DFT-PBE run on SnCs2I6 double perovskite, (111) face, 7.0 Å thick layer finished: E_vac − E_CBM = 5.1 eV
r2SCAN+D3(BJ) run on HfSiN2O (P2_1, No. 4), bismuth substituting for silicon (Bi_{Si}), on 1 of 6 sublattice sites finished: total magnetization of the cell = 1 Bohr magnetons, largest atomic spin magnetic moment = 0.271 Bohr magnetons
DFT-PBE run on Zn3O2S (Imm2), (100) surface, 5.2 Å film finished: average nearest-neighbor distance = 1.987 angstrom, separation of the film's two opposite outermost atomic planes = 4.148 angstrom, shortest interatomic contact = 1.882 angstrom
DFT-PBEsol run on ordered Mg0.25Zn0.75O (Pm-3m, No. 221) finished: largest normal-mode wavenumber at the simulation cell's Brillouin-zone center = 474.6 cm-1, enthalpy of mixing ΔH_mix from the Fm-3m end members MgO and ZnO = -6.228 meV atom⁻¹